Simulation summary

## cubic InP (F-43m, cubic), vacant P lattice site, q = +3
DFT-PBEsol results
remark: a lower structure may have been missed; this charge state may not be the stable one
distance from the vacancy site to its 4 nearest In neighbors: 3.13 Å